Computed values

Si₃N₄ (amorphous, surface NH₂: 4.3 nm⁻², surface NH: 4.3 nm⁻²), etch step (*N)SiF3 + HF(g) → *NH + SiF4(g) (HF breaking the last Si-N back bond, with a neighbouring group of the surface as the proton's relay; once the site has reacted with 2 HF), at the Si that starts bonded to F at 1.57, F at 1.58, F at 1.59 and N at 1.68 Å, whose 1.68 Å bond breaks, 1.16 nm² cell / r2SCAN+rVV10 (remark: its edge-sharing tetrahedra may be unusually reactive; one patch of a glass that a learned potential made; one site of one small amorphous model; the reference surface relaxed to a lower form; the surface is metastable, as it has a lower form) / new N-H bond length in the product, shorter of two 1.01 Å / d(N-H) of the newly formed bond in the product, longer of two 1.03 Å
hydroxylated α-cristobalite SiO₂(101) (4.9 OH/nm², single silanols), etch step (*NH)Si(CH3)3 + HF(g) + H2O(g) → *NH2 + H2O(g) + SiF(CH3)3(g) (HF breaking the last Si-N back bond, with H2O as the proton's relay), 1.63 nm² cell / r2SCAN+rVV10 / length of the new nitrogen–hydrogen bond in the reaction product 1.01 Å